Computed values

crystal; space group; theory; result
Sc6MgIn; #123; DFT-r2SCAN; "field gradient Vzz (Mg) -0.41 ×10²¹ V/m²; field gradient's asymmetry (Mg) 0.00; quadrupole coupling size (Mg) 2.00 MHz; highest NQR line (Mg) 0.599 MHz; field gradient Vzz (In) 1.39 ×10²¹ V/m²; field gradient's asymmetry (In) 0.00"
lithium thiocyanate; #62; DFT-r2SCAN; "field gradient Vzz (N) -3.48 ×10²¹ V/m²; field gradient's asymmetry (N) 0.07; quadrupole coupling size (N) 1.72 MHz; highest NQR line (N) 1.32 MHz; field gradient Vzz (S) 21.3 ×10²¹ V/m²; field gradient's asymmetry (S) 0.06"
C6H6CuIN2O; P21/c; r2SCAN+rVV10; "field gradient Vzz (Cu) -5.17 ×10²¹ V/m²; field gradient's asymmetry (Cu) 0.40; quadrupole coupling size (Cu) 27.5 MHz; highest NQR line (Cu) 14.1 MHz; field gradient Vzz (O) 20.6 ×10²¹ V/m²; field gradient's asymmetry (O) 0.68"
BaAg2ZrS4; I222; r2SCAN+rVV10; "field gradient Vzz (Zr) 4.71 ×10²¹ V/m²; field gradient's asymmetry (Zr) 0.26; quadrupole coupling size (Zr) 20.1 MHz; highest NQR line (Zr) 5.94 MHz; field gradient Vzz (S) 5.57 ×10²¹ V/m²; field gradient's asymmetry (S) 0.16"